DFT results

DFT-HSE06 predicts that N on Si's site near the interface of pseudomorphic Si0.75Ge0.25 on Si(001) (site with 4 bonded Si neighbours, 3.7 Å into Si from interface 1) (remark: one site in one model; this method missed its lab check) has a Franck–Condon (vertical) charge transition level, 0 → -1, above the Si0.75Ge0.25 valence band edge of 0.81 eV, an E_rel (q: 0 → -1, after the vertical transition) of 0.18 eV, a Franck–Condon (vertical) charge transition level, -1 → 0, above the Si0.75Ge0.25 valence band edge of 0.34 eV, an E_rel (q: -1 → 0, after the vertical transition) of 0.28 eV and a configuration coordinate displacement ΔQ for the 0/-1 transition of 2.1 amu^½ Å.
DFT-HSE06 gives a Si vacancy near the SiO2/Si0.75Ge0.25(110) interface (Si0.75Ge0.25 strained to Si) (8.7 Å into the Si0.75Ge0.25 from interface 1, site bonded to 4 Si) (remark: one site in one model; the defect moves or rebonds away from this site; a nearby site is lower; a lower state of another sort isn't counted; its rebonding leaves an atom further out short of a bond; not converged with the cell's size; this method missed its lab check; includes rebonding) a Franck–Condon (vertical) charge transition level, -2 → -3, above the Si0.75Ge0.25 valence band edge of 1.49 eV, a Franck–Condon (vertical) charge transition level, -3 → -2, above the Si0.75Ge0.25 valence band edge of 1.18 eV and a configuration coordinate displacement ΔQ for the -2/-3 transition of 12.0 amu^½ Å.